Simulation summary

Compound  Case  Method  Remark  Result
amorphous indium gallium zinc oxide with an atomic ratio of In:Ga:Zn = 3:1:1  Ga atom (neighbours O at 1.82, 1.84, 1.84 and 1.88 Å; nearest metal Ga at 3.08 Å), melt-quench model no. 6, without defects  r²SCAN  not checked against measurements; a learned potential made the glass  initial-state Ga 1s binding-energy shift (relative to its element's mean in the defect-free film) -0.25 eV
ferroelectric orthorhombic HfO2  Y-on-Hf substitution adjacent to a Ta-on-Hf substitution, charge -1, spin 1/2, about C1 symmetry, nucleus: Hf with 7 O at 2.03 to 2.24 Å, 3.39 Å from the atom with the most spin  r2SCAN on HSE06 geometries  hardly checked against measurements for such a metal; the electron may be partly the host's own; the isotropic part lacks core polarization  isotropic ¹⁷⁷Hf hyperfine coupling a 6.42 MHz; axial ¹⁷⁷Hf hyperfine coupling b (A∥ = a + 2b) -0.27 MHz